Simulation summary

formula & space group & theory & remark & result \\
\hline
Ti$_6$Si$_2$As & #189 & PET-OMAD-S (machine-learned potential) & - & Voigt–Reuss–Hill shear modulus 66.32 GPa; Hill-averaged Young's modulus 172.1 GPa; single-crystal elastic constant C11 242.0 GPa; single-crystal elastic constant C12 94.70 GPa; single-crystal elastic constant C13 113.9 GPa; single-crystal elastic constant C33 162.1 GPa \\
ScPd$_2$Zn & #123 & PET-OMat-S (machine-learned potential) & - & Voigt–Reuss–Hill shear modulus 24.53 GPa; Hill-averaged Young's modulus 68.86 GPa; single-crystal elastic constant C11 141.7 GPa; single-crystal elastic constant C12 99.97 GPa; single-crystal elastic constant C13 110.8 GPa; single-crystal elastic constant C33 145.4 GPa \\
Hg3ZnS2Te2 & Amm2 & Stillinger-Weber (force field) & - & Voigt–Reuss–Hill shear modulus 19.24 GPa; Hill-averaged Young's modulus 52.16 GPa; frequency of the highest optical mode at Γ in the computed cell 404.9 cm⁻¹; VRH Poisson's ratio 0.355; speed of sound (longitudinal, polycrystalline) 3.402 km s⁻¹; v$_t$ (polycrystal) 1.612 km s⁻¹ \\
TaIrTiAl & #216 & HISS & not the ground state & Voigt–Reuss–Hill shear modulus 124.1 GPa; Hill-averaged Young's modulus 312.1 GPa; single-crystal elastic constant C11 350.3 GPa; single-crystal elastic constant C12 146.9 GPa; single-crystal elastic constant C44 141.7 GPa; largest local spin magnetic moment μ$_{spin}$ 1.888 μ_B \\
PN$_2$F$_5$ & #1 & vdW-DF2 & - & Voigt–Reuss–Hill shear modulus 5.80 GPa; Hill-averaged Young's modulus 15.53 GPa; VRH Poisson's ratio 0.338 \\
Mg$_2$Ga$_2$O$_5$ & #160 & MACE-MPA-0+D3(BJ) (machine-learned potential) & - & Voigt–Reuss–Hill shear modulus 45.60 GPa; Hill-averaged Young's modulus 124.7 GPa; single-crystal elastic constant C11 222.2 GPa; single-crystal elastic constant C12 162.7 GPa; single-crystal elastic constant C13 98.72 GPa; single-crystal elastic constant C33 251.9 GPa \\
V4InGaC2 & P-6m2 & MACE-MPA-0 (machine-learned potential) & - & Voigt–Reuss–Hill shear modulus 86.08 GPa; Hill-averaged Young's modulus 221.1 GPa; single-crystal elastic constant C11 306.4 GPa; single-crystal elastic constant C12 114.8 GPa; single-crystal elastic constant C13 110.1 GPa; single-crystal elastic constant C33 258.9 GPa \\
Y3Rh2In & P4/mmm & PET-OMAD-S (machine-learned potential) & - & Voigt–Reuss–Hill shear modulus 30.93 GPa; Hill-averaged Young's modulus 82.60 GPa; single-crystal elastic constant C11 120.9 GPa; single-crystal elastic constant C12 58.95 GPa; single-crystal elastic constant C13 71.00 GPa; single-crystal elastic constant C33 107.6 GPa \\
NaRuF6 & P312 & PBEsol & - & Voigt–Reuss–Hill shear modulus 8.09 GPa; Hill-averaged Young's modulus 21.01 GPa; single-crystal elastic constant C11 23.25 GPa; single-crystal elastic constant C12 10.89 GPa; single-crystal elastic constant C13 14.51 GPa; single-crystal elastic constant C33 35.13 GPa \\
HgZn2Te3 & C2221 & PET-OMat-S (machine-learned potential) & - & Voigt–Reuss–Hill shear modulus 18.64 GPa; Hill-averaged Young's modulus 48.22 GPa; VRH Poisson's ratio 0.294; speed of sound (longitudinal, polycrystalline) 3.203 km s⁻¹; v$_t$ (polycrystal) 1.731 km s⁻¹; Debye temperature from elastic constants 181.6 K \\
MgZn$_5$S$_2$Te$_4$ & #8 & PBEsol & - & Voigt–Reuss–Hill shear modulus 23.78 GPa; Hill-averaged Young's modulus 62.26 GPa; frequency of the highest optical mode at Γ in the computed cell 318.4 cm⁻¹; mixing enthalpy with respect to Imm2 Zn$_3$STe$_2$ and Imm2 Mg$_3$STe$_2$ -8.543 meV/atom; VRH Poisson's ratio 0.309; speed of sound (longitudinal, polycrystalline) 4.131 km s⁻¹ \\
TiNb$_3$Cu$_2$Al$_6$ & #160 & PET-OMat-S (machine-learned potential) & - & Voigt–Reuss–Hill shear modulus 100.4 GPa; Hill-averaged Young's modulus 242.1 GPa; frequency of the highest optical mode at Γ in the computed cell 519.6 cm⁻¹; mixing enthalpy with respect to R$\bar{3}$m Nb$_2$CuAl$_3$ and R$\bar{3}$m Ti$_2$CuAl$_3$ -5.977 meV/atom; VRH Poisson's ratio 0.205; speed of sound (longitudinal, polycrystalline) 6.976 km s⁻¹ \\